Computed values

1. interstitial H at the NiSi2(110)/Si(110) interface, 0.8×10¹⁴ per cm²: DFT-r2SCAN (remark: another sort of site lies lower; an idealized interface; this method failed its lab check) segregation energy from bulk Si -1.14 eV, energy to transfer the dopant from the NiSi2 interior to the interface -1.22 eV, change in n-type Schottky barrier height (doped − undoped) -0.02 eV
2. HfO2(11-1) [P2_1/c]/TiN(100) [Fm-3m]: r2SCAN+rVV10 (remark: an idealized interface; this method failed its lab check) relaxed-ion inverse interface capacitance -3.0 m²/F, additional equivalent oxide thickness (EOT) including ionic relaxation -1.0 Å
3. GdVO4(110) [I4_1/amd]/Ba3P14(010) [P2_1/c] heterointerface: r2SCAN+rVV10 with HSE06 band edges (remark: 4f levels left out) valence band offset of the film with respect to the substrate -3.21 eV, conduction band offset of the film with respect to the substrate -1.19 eV
4. Pnma NiSi(011) on Pnma NiGe(011): r2SCAN+rVV10 ideal work of separation (W_sep) 3.36 J/m^2, shortest nearest-neighbour distance across the interface 2.32 Å, ΔΦ (film relative to the substrate) 0.04 eV